{"compound": "RuIr3Si2", "space_group": "Pmc21", "method": "r2SCAN meta-GGA", "imaginary part of the interband dielectric function at 0.5 eV": 54, "imaginary part of the interband dielectric function at 0.75 eV": 46, "imaginary part of the interband dielectric function at 1 eV": 33, "imaginary part of the interband dielectric function at 1.25 eV": 32, "imaginary part of the interband dielectric function at 1.5 eV": 32, "imaginary part of the interband dielectric function at 2 eV": 24}
{"compound": "CaCu6O8", "space_group": "Fm-3m, no. 225", "method": "r2SCAN meta-GGA", "imaginary part of the interband dielectric function at 0.5 eV": 18, "imaginary part of the interband dielectric function at 0.75 eV": 14, "imaginary part of the interband dielectric function at 1 eV": 7.5, "imaginary part of the interband dielectric function at 1.25 eV": 6.5, "imaginary part of the interband dielectric function at 1.5 eV": 6.9, "imaginary part of the interband dielectric function at 2 eV": 4.6}
{"compound": "HfPdPt", "space_group": "I4mm, no. 107", "method": "r2SCAN meta-GGA", "imaginary part of the interband dielectric function at 3 eV": 11, "imaginary part of the interband dielectric function at 5 eV": 14}
{"compound": "Ag3Po2Cl2", "space_group": "C2/m", "method": "r²SCAN+rVV10", "imaginary part of the interband dielectric function at 0.5 eV": 6.9, "imaginary part of the interband dielectric function at 0.75 eV": 7.1, "imaginary part of the interband dielectric function at 1 eV": 9.5, "imaginary part of the interband dielectric function at 1.25 eV": 8.0, "imaginary part of the interband dielectric function at 1.5 eV": 6.1, "imaginary part of the interband dielectric function at 2 eV": 8.0}
{"compound": "Ce2H2Pb", "space_group": "I4/mmm, no. 139", "method": "r2SCAN meta-GGA", "imaginary part of the interband dielectric function at 3 eV": 13, "imaginary part of the interband dielectric function at 5 eV": 6.0}
{"compound": "Ge2SrZn3", "space_group": "C2/m, no. 12", "method": "r2SCAN meta-GGA", "imaginary part of the interband dielectric function at 3 eV": 22, "imaginary part of the interband dielectric function at 5 eV": 6.6}
{"compound": "Hf2In5Mg", "space_group": "Pbam, no. 55", "method": "r2SCAN meta-GGA", "imaginary part of the interband dielectric function at 3 eV": 16, "imaginary part of the interband dielectric function at 5 eV": 10}
{"compound": "AgMgScSn", "space_group": "Pmmm, no. 47", "method": "r2SCAN meta-GGA", "imaginary part of the interband dielectric function at 0.5 eV": 37, "imaginary part of the interband dielectric function at 0.75 eV": 23, "imaginary part of the interband dielectric function at 1 eV": 19, "imaginary part of the interband dielectric function at 1.25 eV": 16, "imaginary part of the interband dielectric function at 1.5 eV": 17, "imaginary part of the interband dielectric function at 2 eV": 18}
{"compound": "TiRuRhZn", "space_group": "P4mm", "method": "r2SCAN meta-GGA", "imaginary part of the interband dielectric function at 0.5 eV": 57, "imaginary part of the interband dielectric function at 0.75 eV": 31, "imaginary part of the interband dielectric function at 1 eV": 24, "imaginary part of the interband dielectric function at 1.25 eV": 15, "imaginary part of the interband dielectric function at 1.5 eV": 17, "imaginary part of the interband dielectric function at 2 eV": 25}
{"compound": "GeNi6Sb", "space_group": "P4/mmm, no. 123", "method": "r2SCAN meta-GGA", "imaginary part of the interband dielectric function at 0.5 eV": 23, "imaginary part of the interband dielectric function at 0.75 eV": 25, "imaginary part of the interband dielectric function at 1 eV": 55, "imaginary part of the interband dielectric function at 1.25 eV": 63, "imaginary part of the interband dielectric function at 1.5 eV": 50, "imaginary part of the interband dielectric function at 2 eV": 22}
{"compound": "YPdIn4", "space_group": "Cmcm", "method": "r2SCAN meta-GGA", "imaginary part of the interband dielectric function at 0.5 eV": 74, "imaginary part of the interband dielectric function at 0.75 eV": 50, "imaginary part of the interband dielectric function at 1 eV": 39, "imaginary part of the interband dielectric function at 1.25 eV": 36, "imaginary part of the interband dielectric function at 1.5 eV": 39, "imaginary part of the interband dielectric function at 2 eV": 30}
{"compound": "Ag3Mg5", "space_group": "I4/mmm, no. 139", "method": "r2SCAN meta-GGA", "imaginary part of the interband dielectric function at 0.5 eV": 49, "imaginary part of the interband dielectric function at 0.75 eV": 18, "imaginary part of the interband dielectric function at 1 eV": 11, "imaginary part of the interband dielectric function at 1.25 eV": 11, "imaginary part of the interband dielectric function at 1.5 eV": 28, "imaginary part of the interband dielectric function at 2 eV": 23}